First-principles data

With HSE06 on r²SCAN geometries, we obtain for a Zn atom (bonded to 4 O; 3.37 Å from the defect) at interstitial H (charge +1; as a hydroxyl; nearest metals Zn at 2.3 Å, Zn at 2.4 Å, Zn at 2.4 Å, Zn at 2.6 Å and Zn at 2.7 Å) in amorphous InGaZnO_x (In/Ga/Zn molar ratio 1/1/4) (remark: such values missed their lab check; a learned potential made the glass; includes a lasting rearrangement of the glass) a quadrupole coupling C_Q of ⁶⁷Zn of 42.9 MHz. Calculations on a Zn atom (bonded to 5 O; 3.74 Å from the defect) at interstitial H (charge -1; as a hydroxyl; nearest metals Zn at 2.6 Å, In at 2.6 Å, In at 2.7 Å, Ga at 3.0 Å and In at 3.4 Å) in amorphous InGaZnO4 (cooled at 270 K/ps) with HSE06 on r²SCAN geometries (remark: such values missed their lab check; a learned potential made the glass; metals trap two of the electrons, and in HSE06 such forms are almost never as stable as charge +1) yield a quadrupole coupling C_Q of ⁶⁷Zn of 19.8 MHz. Calculations on a Zn atom (bonded to 4 O at 1.92 to 2.10 Å) in amorphous oxide of Ga and Zn in the atomic ratio 1:2 (defect-free, quenched sample 2) with r²SCAN with semicore states (remark: such values missed their lab check; a learned potential made the glass) yield a quadrupole coupling C_Q of ⁶⁷Zn of 18.3 MHz. With HSE06 on r²SCAN geometries, we obtain for a Zn atom (bonded to 4 O at 1.95 to 2.12 Å) in amorphous InGaZnO_x (In/Ga/Zn molar ratio 3/2/1) (defect-free, quenched sample 1) (remark: such values missed their lab check; a learned potential made the glass) a quadrupole coupling C_Q of ⁶⁷Zn of 20.1 MHz. Calculations on a Zn atom (bonded to 5 O; 3.66 Å from the defect) at interstitial H (charge -1; as H on metal; nearest metals Zn at 1.6 Å, Zn at 1.8 Å, In at 2.2 Å, Zn at 2.6 Å and Zn at 3.4 Å) in amorphous oxide of In and Zn in the atomic ratio 1:3 with HSE06 on r²SCAN geometries (remark: such values missed their lab check; a learned potential made the glass; usually not the lowest form at this charge; includes a lasting rearrangement of the glass) yield a quadrupole coupling C_Q of ⁶⁷Zn of -8.9 MHz. With HSE06 on r²SCAN geometries, we obtain for a Zn atom (bonded to 4 O; 2.50 Å from the defect) at interstitial H (charge +1; as a hydroxyl; nearest metals Zn at 2.5 Å, In at 2.7 Å, Zn at 2.8 Å, Ga at 3.0 Å and Zn at 3.0 Å) in amorphous InGaZnO_x (In/Ga/Zn molar ratio 1/3/2) (remark: such values missed their lab check; a learned potential made the glass) a quadrupole coupling C_Q of ⁶⁷Zn of -18.0 MHz. Calculations on a Zn atom (bonded to 4 O; 2.92 Å from the defect) at an O vacancy holding one H (charge -1; as H on metal; the missing O was bonded to 3 In and 1 Zn; nearest metals In at 1.9 Å, In at 2.2 Å, In at 2.2 Å, In at 2.4 Å and Zn at 2.9 Å) in amorphous InGaZnO_x (In/Ga/Zn molar ratio 4/2/3) with HSE06 on r²SCAN geometries (remark: such values missed their lab check; a learned potential made the glass; it may ionize in a larger cell; metals trap two of the electrons, and in HSE06 such forms are almost never as stable as charge +1) yield a quadrupole coupling C_Q of ⁶⁷Zn of 18.0 MHz. Calculations on a Zn atom (bonded to 4 O; 2.59 Å from the defect) at interstitial H (charge +1; as a hydroxyl; nearest metals In at 2.6 Å, Zn at 2.6 Å, In at 2.7 Å, In at 3.1 Å and In at 3.2 Å) in amorphous oxide of In and Zn in the atomic ratio 2:1 with HSE06 on r²SCAN geometries (remark: such values missed their lab check; a learned potential made the glass; includes a lasting rearrangement of the glass) yield a quadrupole coupling C_Q of ⁶⁷Zn of -21.3 MHz.